Computed values

monoclinic MgNiF5 (magnesium nickel fluoride) in P2_1/c
functional: r2SCAN+U
max. phonon frequency: 717 1/cm
phonon band center: 318 1/cm
Debye temperature from the mean phonon frequency: 611 K
largest phonon band gap: 31 1/cm
zero-point energy: 59.2 meV atom⁻¹
specific heat capacity at constant volume c_V (T = 298 K): 0.790 J/g·K

Co5FeS8 in F-43m
functional: r2SCAN
remark: may be too low, without LO-TO splitting
max. phonon frequency: 402 1/cm

CdInAsS in R3m
functional: r2SCAN+rVV10
max. phonon frequency: 314 1/cm
highest zone-centre LO frequency: 314 1/cm
phonon band center: 159 1/cm
Debye temperature from the mean phonon frequency: 304 K
largest phonon band gap: 40 1/cm
zero-point energy: 29.5 meV atom⁻¹

hexagonal LaTeF in P6_3/mmc
functional: r2SCAN
max. phonon frequency: 305 1/cm
highest zone-centre LO frequency: 305 1/cm
phonon band center: 149 1/cm
Debye temperature from the mean phonon frequency: 285 K
largest phonon band gap: 35 1/cm
zero-point energy: 27.6 meV atom⁻¹

trigonal sodium hexafluoroplatinate in P321
functional: r2SCAN
max. phonon frequency: 618 1/cm
highest zone-centre LO frequency: 618 1/cm
phonon band center: 276 1/cm
Debye temperature from the mean phonon frequency: 529 K
largest phonon band gap: 228 1/cm
zero-point energy: 51.2 meV atom⁻¹

Sr2Zr7O16 in R-3
functional: r2SCAN
max. phonon frequency: 777 1/cm
phonon band center: 351 1/cm
Debye temperature from the mean phonon frequency: 673 K
largest phonon band gap: 27 1/cm
zero-point energy: 65.2 meV atom⁻¹
specific heat capacity at constant volume c_V (T = 298 K): 0.451 J/g·K

orthorhombic SrCaZnSbP in Cmc2_1
functional: r2SCAN+rVV10
max. phonon frequency: 341 1/cm
highest zone-centre LO frequency: 341 1/cm
phonon band center: 149 1/cm
Debye temperature from the mean phonon frequency: 285 K
largest phonon band gap: 40 1/cm
zero-point energy: 27.6 meV atom⁻¹

monoclinic mercurous tungstate in C2/c
functional: r2SCAN+rVV10
max. phonon frequency: 921 1/cm
highest zone-centre LO frequency: 919 1/cm
phonon band center: 306 1/cm
Debye temperature from the mean phonon frequency: 587 K
largest phonon band gap: 74 1/cm
zero-point energy: 56.9 meV atom⁻¹

monoclinic CaZn3O4 (calcium zinc oxide) in Cm
functional: r2SCAN
max. phonon frequency: 595 1/cm
highest zone-centre LO frequency: 591 1/cm
phonon band center: 308 1/cm
Debye temperature from the mean phonon frequency: 591 K
largest phonon band gap: 13 1/cm
zero-point energy: 57.3 meV atom⁻¹

chalcopyrite lithium gallium telluride
functional: r2SCAN+rVV10
max. phonon frequency: 345 1/cm
highest zone-centre LO frequency: 345 1/cm
phonon band center: 168 1/cm
Debye temperature from the mean phonon frequency: 323 K
largest phonon band gap: 84 1/cm
zero-point energy: 31.3 meV atom⁻¹

trigonal Ba3HfSn2O9 (barium hafnium tin oxide) in P-3m1
functional: r2SCAN
max. phonon frequency: 783 1/cm
phonon band center: 293 1/cm
Debye temperature from the mean phonon frequency: 562 K
largest phonon band gap: 92 1/cm
zero-point energy: 54.5 meV atom⁻¹
specific heat capacity at constant volume c_V (T = 298 K): 0.317 J/g·K

tetragonal SiS2 in I-42d
functional: r2SCAN
max. phonon frequency: 588 1/cm
highest zone-centre LO frequency: 583 1/cm
phonon band center: 306 1/cm
Debye temperature from the mean phonon frequency: 586 K
largest phonon band gap: 45 1/cm
zero-point energy: 56.8 meV atom⁻¹

Sr4BiO7 in P21
functional: r2SCAN
max. phonon frequency: 630 1/cm
highest zone-centre LO frequency: 624 1/cm
phonon band center: 253 1/cm
Debye temperature from the mean phonon frequency: 486 K
largest phonon band gap: 22 1/cm
zero-point energy: 47.1 meV atom⁻¹

monoclinic Mg5Al7O16 (magnesium aluminum oxide) in P2/m
functional: r2SCAN
remark: may be too low, without LO-TO splitting
max. phonon frequency: 758 1/cm

monoclinic Ca2VN3 (calcium vanadium nitride) in C2/c
functional: r2SCAN
max. phonon frequency: 965 1/cm
highest zone-centre LO frequency: 965 1/cm
phonon band center: 370 1/cm
Debye temperature from the mean phonon frequency: 710 K
largest phonon band gap: 92 1/cm
zero-point energy: 68.8 meV atom⁻¹

rhombohedral CsK2Ag3Bi2 intermetallic in R-3m
functional: r2SCAN+rVV10
max. phonon frequency: 182 1/cm
highest zone-centre LO frequency: 182 1/cm
phonon band center: 81 1/cm
Debye temperature from the mean phonon frequency: 155 K
largest phonon band gap: 26 1/cm
zero-point energy: 15.0 meV atom⁻¹

ε-tricopper antimonide
functional: r2SCAN
max. phonon frequency: 204 1/cm
phonon band center: 119 1/cm
Debye temperature from the mean phonon frequency: 229 K
largest phonon band gap: 0 1/cm
zero-point energy: 22.2 meV atom⁻¹
specific heat capacity at constant volume c_V (T = 298 K): 0.310 J/g·K

tetragonal Ta5Ge3 (tantalum germanide) in I4/mcm
functional: r2SCAN
max. phonon frequency: 301 1/cm
phonon band center: 167 1/cm
Debye temperature from the mean phonon frequency: 321 K
largest phonon band gap: 17 1/cm
zero-point energy: 31.1 meV atom⁻¹
specific heat capacity at constant volume c_V (T = 298 K): 0.167 J/g·K

monoclinic mercury peroxide in C2/m
functional: r2SCAN+rVV10
max. phonon frequency: 876 1/cm
phonon band center: 293 1/cm
Debye temperature from the mean phonon frequency: 562 K
largest phonon band gap: 249 1/cm
zero-point energy: 54.5 meV atom⁻¹
specific heat capacity at constant volume c_V (T = 298 K): 0.260 J/g·K

orthorhombic BaCaMgP2 (barium calcium magnesium phosphide) in Cmc2_1
functional: r2SCAN+rVV10
max. phonon frequency: 377 1/cm
highest zone-centre LO frequency: 377 1/cm
phonon band center: 191 1/cm
Debye temperature from the mean phonon frequency: 366 K
largest phonon band gap: 0 1/cm
zero-point energy: 35.5 meV atom⁻¹

rhombohedral yttrium borate in R-3c
functional: r2SCAN
max. phonon frequency: 1370 1/cm
highest zone-centre LO frequency: 1370 1/cm
phonon band center: 503 1/cm
Debye temperature from the mean phonon frequency: 964 K
largest phonon band gap: 278 1/cm
zero-point energy: 93.5 meV atom⁻¹

K(NH3)2NH2 in C2221
functional: r2SCAN+rVV10
max. phonon frequency: 3476 1/cm
highest zone-centre LO frequency: 3476 1/cm
phonon band center: 1209 1/cm
Debye temperature from the mean phonon frequency: 2319 K
largest phonon band gap: 1474 1/cm
zero-point energy: 224.9 meV atom⁻¹

monoclinic ordered BaTe0.2S0.8 in C2/m
functional: r2SCAN+rVV10
max. phonon frequency: 242 1/cm
highest zone-centre LO frequency: 242 1/cm
phonon band center: 121 1/cm
Debye temperature from the mean phonon frequency: 232 K
largest phonon band gap: 11 1/cm
zero-point energy: 22.5 meV atom⁻¹

hexagonal Zr5AgSb3 (zirconium silver antimonide) in P6_3/mcm
functional: r2SCAN
max. phonon frequency: 254 1/cm
phonon band center: 144 1/cm
Debye temperature from the mean phonon frequency: 276 K
largest phonon band gap: 0 1/cm
zero-point energy: 26.7 meV atom⁻¹
specific heat capacity at constant volume c_V (T = 298 K): 0.231 J/g·K

trigonal LaCrTeO6 in P-31c
functional: r2SCAN+U
max. phonon frequency: 730 1/cm
phonon band center: 381 1/cm
Debye temperature from the mean phonon frequency: 731 K
largest phonon band gap: 66 1/cm
zero-point energy: 70.9 meV atom⁻¹
specific heat capacity at constant volume c_V (T = 298 K): 0.400 J/g·K

triclinic BaP15 (barium phosphide) in P-1
functional: r2SCAN+rVV10
max. phonon frequency: 473 1/cm
phonon band center: 265 1/cm
Debye temperature from the mean phonon frequency: 508 K
largest phonon band gap: 20 1/cm
zero-point energy: 49.3 meV atom⁻¹
specific heat capacity at constant volume c_V (T = 298 K): 0.565 J/g·K

orthorhombic ordered Mg0.75Zn0.25O in Cmmm
functional: r2SCAN
max. phonon frequency: 686 1/cm
highest zone-centre LO frequency: 686 1/cm
phonon band center: 368 1/cm
Debye temperature from the mean phonon frequency: 706 K
largest phonon band gap: 0 1/cm
zero-point energy: 68.4 meV atom⁻¹

rhombohedral RbNdTe2 (rubidium neodymium telluride) in R-3m
functional: r2SCAN+rVV10
max. phonon frequency: 161 1/cm
highest zone-centre LO frequency: 161 1/cm
phonon band center: 89 1/cm
Debye temperature from the mean phonon frequency: 171 K
largest phonon band gap: 0 1/cm
zero-point energy: 16.5 meV atom⁻¹

rhombohedral RbLuO2 (rubidium lutetium oxide) in R-3m
functional: r2SCAN
max. phonon frequency: 519 1/cm
highest zone-centre LO frequency: 501 1/cm
phonon band center: 245 1/cm
Debye temperature from the mean phonon frequency: 469 K
largest phonon band gap: 39 1/cm
zero-point energy: 45.5 meV atom⁻¹

hexagonal YNi2Al3 intermetallic in P6/mmm
functional: r2SCAN
max. phonon frequency: 393 1/cm
phonon band center: 224 1/cm
Debye temperature from the mean phonon frequency: 429 K
largest phonon band gap: 0 1/cm
zero-point energy: 41.6 meV atom⁻¹
specific heat capacity at constant volume c_V (T = 298 K): 0.468 J/g·K

rhombohedral NiZrF6 (nickel zirconium fluoride) in R-3
functional: r2SCAN+U
max. phonon frequency: 657 1/cm
highest zone-centre LO frequency: 657 1/cm
phonon band center: 278 1/cm
Debye temperature from the mean phonon frequency: 533 K
largest phonon band gap: 122 1/cm
zero-point energy: 51.7 meV atom⁻¹

trigonal Bi3TeS2 in P-3m1
functional: r2SCAN+rVV10
remark: may be too low, without LO-TO splitting
max. phonon frequency: 246 1/cm